strontium hydride (SrH₂) (Fm3̄m) by an optimally tuned hybrid with spin-orbit coupling -> calculated energy gap 3.1 eV